RPBE gives Si solute at the Σ13 (431)/[-111] symmetrical tilt grain boundary of bcc Mo (one solute atom per 1.01 nm²) (remark: the same calculation in r2SCAN missed its lab check) a segregation energy at the most stable site, relative to a substitutional site in bulk Mo (negative = favorable segregation) of -0.70 eV.
r2SCAN meta-GGA predicts that a suspended (100)-oriented film, 1.2 nm in thickness, of cubic aluminium (Fm-3m) (6 atomic layers, 300 K, current along [011]) (remark: not checked against measurements) has a G<sub>ball</sub>/W (ΔE<sub>F</sub> = -0.2 eV) of 19.7 G₀/nm, a G<sub>ball</sub>/W (ΔE<sub>F</sub> = -0.1 eV) of 20.4 G₀/nm, a G<sub>ball</sub>/W (ΔE<sub>F</sub> = +0.1 eV) of 20.9 G₀/nm and a G<sub>ball</sub>/W (ΔE<sub>F</sub> = +0.2 eV) of 21.5 G₀/nm.
LAK on r2SCAN geometries predicts that an O atom (bonded to 4 Zn at 1.89 to 2.10 Å) in amorphous oxide of Ga and Zn in the atomic ratio 1:5 (defect-free, quenched sample 1) (remark: such values missed their lab check; a learned potential made the glass; the sign means little, as η is near 1) has a ¹⁷O quadrupolar coupling constant C_Q of -2.45 MHz.
HSE06 hybrid DFT gives an O vacancy near the interfaces of HfO<sub>2</sub> over SiO<sub>2</sub> on Si(001) (0.2 Å into the Si from interface 4, the lower (001) face of Si against SiO2, at a site bonded to 2 Si) (remark: one site in one model; this method missed its lab check) a 29Si isotropic hyperfine interaction at the main spin-bearing atom, charge state -1 of -405.9 MHz.